Simulation summary

Crystal	Space group	Case	Theory	Remark	Result
Zr4RhPdP2	Pm, monoclinic	-	DFT (LDA)	-	density of states within about 0.2 eV of the Fermi level 0.684 states/eV per atom
ScCuPb	P-62m	+1.6% biaxial strain in the (10-10) plane, other dimensions held	DFT-PBEsol	-	density of states within about 0.2 eV of the Fermi level 0.227 states/eV per atom; energy relative to the unstrained cell 5.675 meV/atom; mean in-plane stress, positive in tension 3.058 GPa
V2MoO6	P-31m, trigonal	+3.6% equibiaxial strain in (0001)	DFT-r2SCAN	-	density of states within about 0.2 eV of the Fermi level 0.336 states/eV per atom; spin polarisation near the Fermi level 100 %; largest spin moment on one atom 1.516 μB; energy relative to the unstrained cell 28.49 meV/atom; mean in-plane stress, positive in tension 12.59 GPa
Lu3O	R-3c, rhombohedral	-	DFT-r2SCAN	-	density of states within about 0.2 eV of the Fermi level 0.901 states/eV per atom
Zr2Sn	P4/nmm, tetragonal	in the Zr2Ge lattice	DFT-HSE06	-	density of states within about 0.2 eV of the Fermi level 0.480 states/eV per atom
Ru3Pt5	Cmmm, orthorhombic	-	DFT-PBEsol	-	density of states within about 0.2 eV of the Fermi level 1.318 states/eV per atom
ScFe3B2	P6/mmm	-	DFT-PBEsol	-	density of states within about 0.2 eV of the Fermi level 0.806 states/eV per atom; spin polarisation near the Fermi level -42.09 %; largest spin moment on one atom 1.163 μB
Pd4CuIn	F-43m	-	DFT (LDA)	-	density of states within about 0.2 eV of the Fermi level 0.588 states/eV per atom
WRu2Zn	P4/mmm, tetragonal	-	HSE12	-	density of states within about 0.2 eV of the Fermi level 0.313 states/eV per atom; mean Fermi velocity 4.225 10⁵ m/s; shear modulus (Hill average) 117.0 GPa; Young's modulus (Hill average) 303.1 GPa; elastic constant C11 392.7 GPa; elastic constant C12 236.4 GPa
Pd3Au3In2	Pmmm	-	TPSS	doubtful: the k-mesh, or the interpolation on it, may be too coarse	density of states within about 0.2 eV of the Fermi level 0.367 states/eV per atom
Z phase (NbCrN)	-	+0.8% equibiaxial strain in (100)	DFT-PBEsol	-	density of states within about 0.2 eV of the Fermi level 0.377 states/eV per atom; energy relative to the unstrained cell 2.198 meV/atom; mean in-plane stress, positive in tension 4.242 GPa
BaCuSO	Pmmm, orthorhombic	uniaxially strained by -1.5% along [001]	DFT (LDA)	-	density of states within about 0.2 eV of the Fermi level 0.398 states/eV per atom; mean Fermi velocity 4.460 10⁵ m/s
TiNb2In	P4_2/mmc, tetragonal	-	PBEsol+SOC	-	density of states within about 0.2 eV of the Fermi level 1.447 states/eV per atom
Sc8Si	I4/mmm, tetragonal	in the Hf8Si lattice	HSE12	-	density of states within about 0.2 eV of the Fermi level 1.006 states/eV per atom
Y2Cr2C3	C2/m, monoclinic	-2% equibiaxial strain in (001)	DFT (LDA)	-	density of states within about 0.2 eV of the Fermi level 0.628 states/eV per atom
HfTi2Cr2N5	R3m, rhombohedral	+0.8% equibiaxial strain in (0001)	DFT-HSE06	-	density of states within about 0.2 eV of the Fermi level 0.162 states/eV per atom; spin polarisation near the Fermi level -14.82 %; largest spin moment on one atom 2.597 μB; energy relative to the unstrained cell 2.278 meV/atom; mean in-plane stress, positive in tension 4.654 GPa
rock-salt zinc telluride	-	-	v2-sregTM	-	density of states within about 0.2 eV of the Fermi level 0.495 states/eV per atom; mean Fermi velocity 5.950 10⁵ m/s
MgLaNi2Sb2	P-3m1, trigonal	in the MgLaNi2As2 lattice	mBEEF	-	density of states within about 0.2 eV of the Fermi level 0.426 states/eV per atom
K2PdNiH6	P-3m1, trigonal	-	BLYP	-	density of states within about 0.2 eV of the Fermi level 0.070 states/eV per atom
TiRe2S4Se2	P3m1	on the lattice of NbRe2S4Se2	vdW-DF3-opt2	-	density of states within about 0.2 eV of the Fermi level 0.587 states/eV per atom
Pt3Ag7	C2/m, monoclinic	+1.5% equibiaxial strain in (001)	r²SCAN+SOC	-	density of states within about 0.2 eV of the Fermi level 0.334 states/eV per atom
Fe5Ni3	Cmmm, orthorhombic	-	DFT-r2SCAN	-	density of states within about 0.2 eV of the Fermi level 0.620 states/eV per atom; spin polarisation near the Fermi level -59.05 %; largest spin moment on one atom 2.912 μB
UFe4Si4	I4/m, tetragonal	+1.2% equibiaxial strain in (001)	DFT-HSE06	not the ground state	density of states within about 0.2 eV of the Fermi level 0.226 states/eV per atom; spin polarisation near the Fermi level -16.18 %; largest spin moment on one atom 2.037 μB
Hf2Ni4ZnGa	P-3m1, trigonal	uniaxially strained by +1.6% along [1-100]	mBEEF	-	density of states within about 0.2 eV of the Fermi level 0.614 states/eV per atom
Pd2Ge	P6_3/mmc, hexagonal	in the Pd2Sn lattice	DFT-HSE06	-	density of states within about 0.2 eV of the Fermi level 0.416 states/eV per atom
Sn3Se2Te4	P-6m2, hexagonal	-	r²SCAN+rVV10	-	density of states within about 0.2 eV of the Fermi level 0.453 states/eV per atom
In3GaP2Sb2	Pm	on the lattice of In3GaAs2Sb2	DFT-PBEsol	-	density of states within about 0.2 eV of the Fermi level 0.107 states/eV per atom
Hf4AlCN4	I4mm, tetragonal	in the Hf4CrCN4 lattice	DFT-PBEsol	-	density of states within about 0.2 eV of the Fermi level 0.215 states/eV per atom
CoRuP2	P21/m	-	vdW-DF2	-	density of states within about 0.2 eV of the Fermi level 0.358 states/eV per atom
gamma''-NbNi3	-	+1.5% equibiaxial strain in (001)	WC	-	density of states within about 0.2 eV of the Fermi level 0.442 states/eV per atom; mean Fermi velocity 3.889 10⁵ m/s
LaGd5IrSe2	Amm2, orthorhombic	-	DFT-r2SCAN	-	density of states within about 0.2 eV of the Fermi level 0.745 states/eV per atom; spin polarisation near the Fermi level 0.83 %; largest spin moment on one atom 7.499 μB
LuNiGa5	P4/mmm, tetragonal	+3% equibiaxial strain in (001)	MS-B86bl	-	density of states within about 0.2 eV of the Fermi level 0.368 states/eV per atom